Calculated properties

When AlNaSe₂ (C2, No. 5) (ε = +2.4% along [010], all other strain components zero) is calculated with SCAN, the calculated band gap is 3.21 eV.

We ran DFT-HSE06 on chalcopyrite SnZnN₂ (-0.5% biaxial strain parallel to (001)) and found that its calculated band gap is 1.23 eV.

When Zr₄O (Pm3̄m, No. 221) is calculated with DFT-r2SCAN, the calculated band gap is 0.00 eV.

When Mo₃Nb₂Ta (Cmmm, No. 65) is calculated with DFT-r2SCAN (remark: without LO-TO splitting), the maximum zone-center phonon frequency (no LO-TO splitting) is 251 cm^-1.

We ran WC on TiYGe (P4/nmm, No. 129) and found that its D(E) averaged from about 0.2 eV below to about 0.2 eV above EF is 1.069 states/eV per atom.

We ran SevenNet-0+D3(BJ) (machine-learned potential) on Ag4Sn2SeS3Te2 (P1) and found that its ΔHf is -0.18 eV atom⁻¹.

When Zn₄MgS₄Se (R3m, No. 160) is calculated with TASK, the electron band mass is 0.25 mₑ.

When Zn2Hg3Te5 (I-4m2) is calculated with PET-OMAD-S+D3(BJ) (machine-learned potential), the cell volume per atom is 30.7 Å³ per atom.